{"formula": "KBaAs", "sg": "F-43m", "xc": "DFT-HSE06", "Poisson's ratio (Hill average)": 0.283, "longitudinal speed of sound in a polycrystal [km/s]": 3.373, "transverse speed of sound in a polycrystal [km/s]": 1.856, "elastic Debye temperature [K]": 180.5}
{"formula": "BaO3Ta", "sg": "No. 221", "xc": "DFT (LDA)", "Poisson's ratio (Hill average)": 0.286, "longitudinal speed of sound in a polycrystal [km/s]": 6.206, "transverse speed of sound in a polycrystal [km/s]": 3.398, "elastic Debye temperature [K]": 476.6}
{"formula": "ScMnGe", "sg": "Pnma", "xc": "DFT-r2SCAN", "remark": "not the ground state", "Poisson's ratio (Hill average)": 0.203, "longitudinal speed of sound in a polycrystal [km/s]": 5.756, "transverse speed of sound in a polycrystal [km/s]": 3.513, "elastic Debye temperature [K]": 444.0}
{"formula": "AgSnZr6", "sg": "No. 200", "xc": "DFT-r2SCAN", "Poisson's ratio (Hill average)": 0.269, "longitudinal speed of sound in a polycrystal [km/s]": 4.984, "transverse speed of sound in a polycrystal [km/s]": 2.804, "elastic Debye temperature [K]": 332.5}